{"compound": "HfSSe", "space_group": "P3m1", "system": "shear strain of +4.5% between the [11̄00] and [112̄0] directions", "method": "PET-MAD-S 1.6+D3(BJ) (machine-learned potential)", "E(ε) − E(0) [meV per atom]": 7.710, "tangential stress [GPa]": 2.309}
{"compound": "Ta₅Pt₃Si₈", "space_group": "Pm", "method": "r2SCAN", "minimum first-shell coordination distance d_min of Si [angstrom]": 2.355, "maximum distance from Si to its first-shell neighbors [angstrom]": 3.076}
{"compound": "TiW", "space_group": "Pm3̄m", "system": "(001) in-plane biaxial strain of +1%", "method": "EAM (force field)", "E(ε) − E(0) [meV per atom]": 3.174, "mean in-plane stress (negative in compression) [GPa]": 3.063}
{"compound": "Al₅P₄Bi", "space_group": "I4̄", "method": "revPBE+D3", "remark": "doubtful", "electron effective mass [mₑ]": 0.33}
{"compound": "Zr3VN", "space_group": "Cmcm", "method": "optB88-vdW", "remark": "doubtful: it includes the strain energy of another functional's geometry", "formation energy from the elements [eV atom⁻¹]": -0.80}
{"compound": "TaSiGe₂", "space_group": "R3m", "method": "PBE", "electronic DOS in a window of about ±0.2 eV centered on the Fermi energy [states/eV per atom]": 0.645, "mean carrier speed at the Fermi energy [10⁵ m/s]": 2.892}
{"compound": "tetragonal strontium nickel molybdate", "system": "uniaxially strained by +3% along [100]", "method": "PET-OMat-S (machine-learned potential)", "E(ε) − E(0) [meV per atom]": 5.805, "σ (uniaxial, tension positive) [GPa]": 4.895}
{"compound": "Cd₂Zr₂P₃Cl₃", "space_group": "C2/m", "system": "uniaxially strained by +1% along [001]", "method": "PBE+D3(BJ)", "maximum distance from P to its first-shell neighbors [angstrom]": 2.696, "average transverse strain [%]": -0.438}